{"compound": "SnPb3Se2Te2", "space_group": "I4/mmm", "method": "SevenNet-l3i5 (machine-learned potential)", "remark": "doubtful: the cell and its end members may not have kept one structure", "energy of mixing from Pb2SeTe and Sn2SeTe in the P4/mmm structure [meV/atom]": -1.713}
{"compound": "PbSnSeTe", "space_group": "I-4m2, #119", "method": "LDA", "remark": "doubtful: the cell and its end members may not have kept one structure", "energy of mixing from Pb2SeTe and Sn2SeTe in the P4/mmm structure [meV/atom]": 3.851}